Calculated properties

## short-circuited TaN(111)/Al<sub>0.75</sub>Y<sub>0.25</sub>N(0001)/TaN(111) capacitor with a wurtzite film and N-terminated electrodes, 8 cation planes thick, ordered alloy with zigzag chains of the rarer cation, rock-salt TaN strained to fit the film, abrupt single-domain model, planes counted from the interface that the polarization points away from
r²SCAN+rVV10 results
remark: not checked against measurements; the electrode is strained by up to 7.8%; an electrode reconstructed
mean cation Bader charge q<sub>Bader</sub> in cation plane 1: 2.31 e
mean cation Bader charge q<sub>Bader</sub> in cation plane 2: 2.27 e
mean cation Bader charge q<sub>Bader</sub> in cation plane 3: 2.27 e
mean cation Bader charge q<sub>Bader</sub> in cation plane 4: 2.28 e
mean cation Bader charge q<sub>Bader</sub> in cation plane 5: 2.28 e
mean cation Bader charge q<sub>Bader</sub> in cation plane 6: 2.28 e

## cubic BAs in F-43m, cubic, H interstitial (H<sub>i</sub>), neutral, 1 unpaired electron, 1e20 defects/cm³
PBEsol (partly with r²SCAN force constants) + T-matrix and Boltzmann transport results
remark: the same calculation in r2SCAN missed its lab check; leaves out scattering by the defect's spin or reorientation; from a small supercell, whose images affect the defect strongly; rough, as an atom is too loosely held to be harmonic
phononic thermal conductivity k<sub>ph</sub> at 200 K: 256 W/m·K
phononic thermal conductivity k<sub>ph</sub> at 400 K: 162 W/m·K
phononic thermal conductivity k<sub>ph</sub> at 600 K: 125 W/m·K

## a-HfO<sub>2</sub> with a surface OH coverage of 6.7 per nm², reaction O-H* + SiMe2(tBu)(NMe2) → O-SiMe2(tBu)* + HNMe2 (SiMe2(tBu)(NMe2) = (tert-butyl)(dimethylamino)dimethylsilane), 1.19 nm² cell
r²SCAN+rVV10 results
remark: this method missed its lab check on barriers; one patch of a glass that a learned potential made
transition-state energy relative to the adsorbed state: 1.30 eV
apparent activation energy relative to the separated reactants: 0.11 eV

## the Ti-terminated rock-salt TiN(111) / MnP-type NiSi(010) junction, listed from the bottom up, matched at 15:4 surface cells, strained by up to 3%, each crystal's close-packed rows turned from the last one's by 6°
RPBE results
remark: the same calculation in r2SCAN missed its lab check; an idealized interface
adhesion energy of NiSi on TiN: 3.58 J/m^2

## amorphous In-Zn mixed oxide with a molar In-to-Zn ratio of 1:3, O atom (neighbours Zn at 1.95 Å (which has 4 O), Zn at 2.13 Å (4 O), In at 2.18 Å (5 O), In at 2.30 Å (6 O); 2.21 Å from the defect) at an O vacancy (charge +2; the missing O was bonded to 1 In and 4 Zn; nearest metals Zn at 2.0 Å, Zn at 2.0 Å, In at 2.3 Å, Zn at 2.8 Å and Zn at 2.9 Å), 1 eV broadening, energy scale calibrated to ZnO's measured peak
r²SCAN with a full core hole results
remark: not checked against measurements; a learned potential made the glass
oxygen K-edge photoabsorption cross section at peak 1 of 3: 1.23 Mb
X-ray absorption cross-section σ at the 2nd of 3 O K-edge peaks: 0.83 Mb
maximum cross-section of the 3rd of 3 peaks in the O K-edge absorption spectrum: 0.41 Mb

## Ru in P6<sub>3</sub>/mmc, hexagonal, adsorbed atomic O on the (0001) surface, unreconstructed, with the B step (close-packed, with a triangular microfacet), on the vicinal (01-19) surface with terraces 10.5 Å wide on average, between A and B steps in turn, one O per 8.1 Å of step, with O at the step, bonded to 2 Ru of the step's edge and 1 Ru of the step's foot
DFT-PBEsol results
remark: not checked against measurements; on a coarse k-mesh; may be a saddle
energy relative to the most stable step site: 0.64 eV

## the aqueous oxidation of the Si-Si bond of SiH(GeH3)2-SiH3 (a cluster model of SiGe) by HO2⁻, 3 further explicit waters, etchant at 1 mol/L, multistep oxidation
LC-ωPBE-D3(BJ)/SMD//B3LYP-D4 results
remark: this method missed its lab check; the change with temperature is unreliable
log₁₀(k<sub>TST</sub>/s⁻¹) per bond (80 °C, [etchant] = 1 M): -1.0

## β-MoCl<sub>3</sub>
optB88-vdW//rev-vdW-DF2 results
remark: not checked against measurements; open d shells are described poorly without a U
formation free energy at 200 °C including harmonic vibrational contributions, with solid Mo and Cl<sub>2</sub> gas at 1 bar as reference states: -0.835 eV atom⁻¹
formation free energy at 300 °C including harmonic vibrational contributions, with solid Mo and Cl<sub>2</sub> gas at 1 bar as reference states: -0.774 eV atom⁻¹
formation free energy at 400 °C including harmonic vibrational contributions, with solid Mo and Cl<sub>2</sub> gas at 1 bar as reference states: -0.714 eV atom⁻¹

## bare Mo(110), Mo(CO)6 adsorbed on a full inhibitor layer of pyridine (bound by pyridine → C5H4N* + ½ H2; 4.6 per nm²), less one molecule per cell,, 1.54 nm² cell
transition-state theory on r²SCAN+rVV10 results
remark: not checked against measurements; it binds more strongly between the inhibitors; with estimated vibrations
Arrhenius activation energy E<sub>a</sub>,des for desorption of the intact molecule, T = 250 °C: 0.40 eV
log10 of the pre-exponential for desorption of the adsorbed molecule without reaction, in s⁻¹, at 250 °C: 16.4
log10 of the molecular desorption rate constant in s⁻¹ at 150 °C: 11.6
log10 of the molecular desorption rate constant in s⁻¹ at 250 °C: 12.6

## amorphous In-Ga-Zn-O (In:Ga:Zn = 1:3:6), Ga atom (bonded to 4 O at 1.80 to 1.87 Å) (the 2nd highest in coupling of 4 such), defect-free, quenched sample 3
DFT-r2SCAN results
remark: such values missed their lab check; a learned potential made the glass
⁷¹Ga quadrupole coupling constant (C_Q): 18.5 MHz
asymmetry parameter η of the electric field gradient tensor: 0.48

## trimethylsilylated α-cristobalite SiO<sub>2</sub>(101) (2.4 OSiMe3/nm², 2.4 OH/nm²), O atom (in C2H4O2; bonded to C, and to Si of the surface; accepting an H bond from O) of reacted acetic acid (turned into C3H7O2 (with CH3 from the slab, on Si)), coverage 0.61 per nm²
PBEsol ΔSCF on r²SCAN+rVV10 geometries results
remark: not checked against measurements; one of several forms of this termination; other products may be lower
O 1s binding energy shift relative to O bonded to C in gas-phase AcOH: -1.32 eV

## hydrolytic Ge–Ge scission of GeH(GeH<sub>3</sub>)(SiH<sub>3</sub>)-GeH<sub>3</sub>, a cluster model for SiGe, in water, 3 further explicit waters, in pure water, direct path with no adduct
LC-ωPBE-D3(BJ)/SMD//B3LYP-D4 results
remark: this method missed its lab check; in ωB97M-V/SMD it lies below a neighboring minimum, so is no barrier from that side
ΔG<sub>TS2</sub> (Ge-O breaking + H transfer, T = 25 °C, relative to the free reactants): 168.1 kJ mol⁻¹

## amorphous In-Ga-Zn-O (In:Ga:Zn = 2:1:2), Zn atom (neighbours O at 1.98, 2.00 and 2.12 Å; H at 1.60 Å; nearest metal Ga at 2.85 Å; 1.6 Å from the defect) at an O vacancy holding one H (charge +1; as H on metal; the missing O was bonded to 2 In, 1 Ga and 1 Zn; nearest metals Zn at 1.9 Å, In at 2.2 Å, Ga at 2.4 Å, In at 2.6 Å and Zn at 3.1 Å)
DFT-r2SCAN results
remark: not checked against measurements; a learned potential made the glass; without the cell's charged background, about 0.2 eV higher per unit of positive charge; with the core hole its sign may differ
ΔE<sub>B</sub>(Zn 1s, initial state) with respect to the pristine-film Zn average: 1.00 eV
initial-state ΔBE(Zn 1s) vs. the same atom without the defect: 0.59 eV

## a free-standing (001) film of 6 cation layers cut from polar orthorhombic (Pca21) Hf0.5Zr0.5O2, polar axis c, Hf and Zr in alternate planes, with 1 × (NH2⁻ added on the positive face and H⁺ added on the negative face) per 26 Å² cell
r²SCAN on r²SCAN+rVV10 geometries results
remark: not checked against measurements
E<sub>surf</sub> (mean of both faces, relative to the crystal and free NH3 at 0 K): 1.5 J/m^2
energy measured from the monoclinic (P21/c) bulk and a reservoir of free NH<sub>3</sub> at 0 K: 456.8 meV per cation
relative energy of the parent bulk polymorph, referenced to bulk monoclinic P21/c: 55.3 meV per cation

## short-circuited SrRuO<sub>3</sub>/BaTiO<sub>3</sub>/SrRuO<sub>3</sub> (001) capacitor with a tetragonal P4mm film and RuO<sub>2</sub>-terminated electrodes, 17 cation planes thick, ending in BaO, at -3% biaxial strain, cubic perovskite SrRuO3 strained to fit the film, abrupt single-domain model
PBEsol on r²SCAN+rVV10 geometries results
remark: not checked against measurements; sensitive to the k-mesh; sensitive to spin; carriers spilled into the film in r2SCAN+rVV10, so barriers and fields reflect a pinned band edge, not the interface
electric field across the film thickness (negative when opposing the polarisation): -3.7 MV/cm

## AuAl in P21/m
r²SCAN + Boltzmann transport results
remark: this method missed its lab check
electron–phonon-limited resistivity ρ<sub>xx</sub>(673 K) along a: 43.0 μΩ·cm
ρ<sub>yy</sub> at 673 K (phonon-limited, along b): 34.6 μΩ·cm
phonon-limited ρ<sub>zz</sub> at T = 673 K: 19.0 μΩ·cm
off-diagonal xz component of the phonon-limited resistivity tensor at 673 K: 1.85 μΩ·cm
orientationally averaged phonon-limited resistivity at 673 K: 28.5 μΩ·cm

## Ge(100)-(2×1) with H-Ge-Ge-H surface dimers (one H per dimer atom), inhibitor layer of (dimethylamino)trimethylsilane (bound by SiMe3(NMe2) + H* → SiC3H9* + C2H7N), 1.28 nm² cell, 0.8 molecules per nm²
r²SCAN+rVV10 results
remark: this layer may not form
mean interatomic distance of the Si-Ge bonds to the surface: 2.40 Å
average Bader partial charge of the largest surface-bound fragment of a molecule: 0.32 e
shift in the slab cell's dipole moment on inhibitor coverage, relative to the uninhibited surface (positive end towards vacuum counted as positive): 0.23 e Å

## electron-impact fragmentation of AsF<sub>2</sub> gas into the cation AsF⁺ and the atomic anion F⁻
PBE0-D3(BJ)//ωB97X-D3(BJ) results
remark: not checked against measurements
thermochemical threshold E<sub>th</sub>(0 K): 10.66 eV

## amorphous In-Ga-Zn-O (In:Ga:Zn = 5:1:3), O atom (bonded to 1 In, 1 Ga and 2 Zn; to 1 Ga and 2 Zn without the defect; 2.77 Å from the defect) at interstitial H (charge -1; as H on metal; nearest metals In at 1.8 Å, Ga at 2.0 Å, Ga at 2.6 Å, Zn at 2.8 Å and In at 3.4 Å)
DFT-r2SCAN results
remark: not checked against measurements; a learned potential made the glass; usually not the lowest form at this charge; without the cell's charged background, about 0.2 eV higher per unit of positive charge; with the core hole its sign may differ
ΔE<sub>B</sub>(O 1s, initial state) with respect to the pristine-film O average: -0.23 eV
initial-state ΔBE(O 1s) vs. the same atom without the defect: 0.06 eV

## gas-phase reaction W(NMe2)5 → WH(NMe2)4 + MeN=CH2
ωB97M(2)//PBE0-D3(BJ) results
remark: not checked against measurements; the saddle lies below the separated products
single-step enthalpy barrier at 298 K: 127.2 kJ mol⁻¹

## pristine surface of amorphous InGaZnO<sub>4</sub>, C atom (in C2H6Ga; bonded to 3 H and Ga; C-Ga 1.96 Å) of reacted GaMe3 (split into C2H6Ga (on O) and CH3 (on Ga)), coverage 0.86 per nm²
r²SCAN ΔSCF on r²SCAN+rVV10 geometries results
remark: not checked against measurements; one small patch, and a learned potential made the glass; other products may be lower
C 1s BE shift relative to C coordinated to 3 H and one Ga in trimethylgallium (TMG) vapor: -0.07 eV
initial-state part of the C 1s shift (relative to C bonded to 3 H and Ga in gaseous GaMe3): 1.06 eV
final-state (screening) part of the C 1s shift (relative to C bonded to 3 H and Ga in gaseous GaMe3): -1.13 eV

## otherwise H-passivated Si(001)-2×1 surface, reaction P(SiH3)3(g) → P(SiH3)2* + SiH3* (dissociative adsorption) at the two atoms of one dimer (bare Si and bare Si), 2.36 nm² cell
RPBE//r²SCAN+rVV10 results
remark: r2SCAN+rVV10 missed its lab check on barriers
forward reaction barrier from the adsorbed state: 0.15 eV
TS energy vs. separated reactants: -0.10 eV
E<sub>a</sub>,rev: 1.30 eV

## gaseous Co(N(CH3)2)(CO)3
ωB97X-D3(BJ) results
remark: a ground state's spin is unsure
dipole moment μ: 0.38 D

## h-BN in P63/mmc, C on B's site next to interstitial H, at the measured lattice, charge 0, C3v symmetry, atom: the defect's C, with 1 H and 3 N as neighbours
DFT-r2SCAN results
largest principal self-force constant with all other atoms frozen: 56.7 eV/Å²
on-site IFC (intermediate axis, other atoms fixed): 42.8 eV/Å²
on-site IFC (softest axis, other atoms fixed): 42.8 eV/Å²

## amorphous In-Ga mixed oxide with a molar In-to-Ga ratio of 3:1, In atom (with a share of the trapped electrons; neighbours O at 2.17, 2.25, 2.26, 2.28 and 2.42 Å; nearest metal In at 3.11 Å; 3.41 Å from the defect) at interstitial H (charge -1; as a hydroxyl; nearest metals In at 2.5 Å, In at 2.5 Å, In at 2.8 Å, In at 3.0 Å and In at 3.1 Å)
r²SCAN ΔSCF results
remark: not checked against measurements; a learned potential made the glass; it may ionize in a larger cell; metals trap two of the electrons, and in HSE06 such forms are almost never as stable as charge +1; includes a lasting rearrangement of the glass; without the cell's charged background, about 0.2 eV higher per unit of positive charge
In 3d XPS binding energy shift vs. the mean over In atoms in the defect-free film: -0.29 eV

## gas-phase reaction TaCl5 + H2 → TaHCl4 + HCl
r²SCAN-D4//PBE0-D3(BJ) results
remark: not checked against measurements
ΔH_298K for the reaction: 118.8 kJ mol⁻¹

## chlorine substituting for oxygen in amorphous indium gallium zinc oxide (In:Ga:Zn = 1:4:1), at an O site originally bonded to Ga at 1.83 Å, Ga at 1.92 Å, Ga at 2.15 Å, Fermi level at the conduction band minimum, against ½Cl2 and ½O2
HISS results
remark: a learned potential made the glass; not checked against measurements; one site in one model
formation energy of the defect in the +1 charge state: 2.90 eV

## gas-phase dissociative electron attachment e⁻ + GaCpMe → GaMe + Cp⁻
r²SCAN-D4//ωB97X-D3(BJ) results
remark: not checked against measurements
thermochemical threshold E<sub>th</sub>(0 K): -0.33 eV

## Cl atom elimination from InHFCl upon gas-phase electron capture to leave the InHF⁻ anion
ωB97M-V//ωB97X-D3(BJ) results
remark: not checked against measurements
thermochemical threshold E<sub>th</sub>(0 K): 1.94 eV

## elementary step N<sub>2</sub>H<sub>4</sub>* → NH<sub>2</sub>NH* + H* on Cl-covered Rh(111) with 4.0 preadsorbed Cl atoms per nm², 1.01 nm² cell
optB88-vdW//rev-vdW-DF2 results
remark: not checked against measurements
energy of reaction with all species adsorbed separately: 0.09 eV

## β-Si<sub>3</sub>N<sub>4</sub>(0001) with surface densities of 6.0 nm⁻² for NH<sub>2</sub> and 6.0 nm⁻² for NH, band of the bend of NH bonded to two Si (one mode per cell) at the reacting site after the step N-H* + Hf(OMe)4 → N-Hf(OMe)3* + MeOH, 1.5 nm² cell
rev-vdW-DF2 results
remark: not checked against measurements; the product may have lower forms
IR band intensity per simulation cell (electric field along the surface normal): 12 km/mol

## SiI_ads → I_ads + Si_ads step on the Si-terminated NbSi<sub>2</sub>(10-12) surface
harmonic transition-state theory on RPBE//rev-vdW-DF2 results
remark: the saddle is mainly another motion than the bond's breaking
lg(k<sub>rev</sub>/s⁻¹) at 300 °C, site-normalised, unit coverages: 6.2